Computed values

When the reaction Nb-O + CH3OH → Nb-OCH3 + H-O of one molecule with one Nb-O bond in amorphous Nb$_{2}$O$_{5}$ network (at the top of the barrier, for one 2.05 Å bond picked for a low TS, first shell of attacked Nb: 6 O, of leaving O: 2 Nb, angle at that O: 135°) is calculated with r2SCAN+rVV10 (remark: a learned potential made the glass; the attacked bond doesn't fully break), the Bader effective charge of the Nb being attacked is 2.86 e, the AIM charge on the departing oxygen atom is -1.20 e, the QTAIM charge of the molecule's O atom is -1.15 e and the QTAIM charge of the transferred H atom is 0.65 e.